Task: estimate the PET-OMat-S (machine-learned potential) result for cubic Hf3NbO8 (space group Pm-3m, cubic) (biaxially strained by +3% in the (001) plane, cell otherwise fixed).
Answer: energy relative to the unstrained cell 34.83 meV/atom and mean in-plane stress, positive in tension 16.65 GPa

Task: estimate the PET-MAD-S 1.6 (machine-learned potential) result for monoclinic Ti3MoSi3Ge (space group Pm, monoclinic) ((001) biaxial strain, ε = -2%).
Answer: energy relative to the unstrained cell 7.984 meV/atom and mean in-plane stress, positive in tension -4.300 GPa

Task: estimate the LDA result for Pt4Au3 (space group R3m) (+3% uniaxial strain along [0001], other dimensions held) (remark: doubtful).
Answer: energy relative to the unstrained cell 12.69 meV/atom

Task: estimate the CHGNet 0.3.0 (machine-learned potential) result for trigonal ordered Ge0.5Si0.5O2 (space group P321, trigonal) (biaxially strained by -2.4% in the (0001) plane, cell otherwise fixed).
Answer: energy relative to the unstrained cell 5.156 meV/atom and mean in-plane stress, positive in tension -1.672 GPa

Task: estimate the MACE-MPA-0 (machine-learned potential) result for tetragonal BaPbZr2O6 (space group I4mm, tetragonal) (-0.5% uniaxial deformation along [100]).
Answer: energy relative to the unstrained cell 0.219 meV/atom and uniaxial stress, positive in tension -0.916 GPa

Task: estimate the CHGNet 0.3.0 (machine-learned potential) result for rhombohedral Ti4C3N (space group R-3m, rhombohedral) ((0001) biaxial strain, ε = -1%).
Answer: energy relative to the unstrained cell 2.411 meV/atom and mean in-plane stress, positive in tension -3.716 GPa

Q: What does EAM (force field) give for B2 AuMg (space group Pm-3m, cubic) (+2.4% uniaxial deformation along [001])?
A: The energy relative to the unstrained cell is -0.943 meV/atom and the uniaxial stress, positive in tension is -0.691 GPa.

Q: What does PET-OMAD-S (machine-learned potential) give for cubic PdSe2 ((110) biaxial strain, ε = +1.5%)?
A: The energy relative to the unstrained cell is 2.349 meV/atom and the mean in-plane stress, positive in tension is 1.381 GPa.

Task: estimate the PBE result for tetragonal PbSnSeTe (space group P4/mmm, tetragonal) ((001) biaxial strain, ε = +2.4%).
Answer: energy relative to the unstrained cell 11.66 meV/atom and mean in-plane stress, positive in tension 2.394 GPa

Q: What does PET-MAD-S 1.6 (machine-learned potential) give for monoclinic PdNi7Ge4Si4 (space group Pm, monoclinic) (+0.8% uniaxial deformation along [001])?
A: The energy relative to the unstrained cell is 0.336 meV/atom and the uniaxial stress, positive in tension is 0.992 GPa.

Task: estimate the PBEsol result for In3AsSb2 (space group Imm2) (+2.25% biaxial strain in the (001) plane, other dimensions held).
Answer: energy relative to the unstrained cell 9.900 meV/atom and mean in-plane stress, positive in tension 2.066 GPa

Task: estimate the EAM (force field) result for monoclinic FeCo2Pt (space group Cm, monoclinic) (uniaxial ε_[001] = +1.5%, ε⊥ = 0).
Answer: energy relative to the unstrained cell 2.375 meV/atom and uniaxial stress, positive in tension 4.245 GPa

Task: estimate the PET-OMat-S (machine-learned potential) result for eta2-AlCu ((001) biaxial strain, ε = +2.4%).
Answer: energy relative to the unstrained cell 9.563 meV/atom and mean in-plane stress, positive in tension 4.389 GPa

Task: estimate the GFN1-xTB (tight binding) result for HfTi6N7 (space group I4/mmm) (+2% biaxial strain in the (001) plane, other dimensions held).
Answer: energy relative to the unstrained cell 13.17 meV/atom and mean in-plane stress, positive in tension 9.592 GPa

Q: What does Stillinger-Weber (force field) give for rhombohedral ordered Hg0.5Zn0.5Se0.5Te0.5 (space group R3m, rhombohedral) (-2% uniaxial deformation along [0001])?
A: The energy relative to the unstrained cell is 2.398 meV/atom and the uniaxial stress, positive in tension is -1.341 GPa.

Q: What does PBEsol give for tetragonal YNbO4 (space group I-4m2, tetragonal) (+2% uniaxial deformation along [110])?
A: The energy relative to the unstrained cell is 1.912 meV/atom and the uniaxial stress, positive in tension is 2.195 GPa.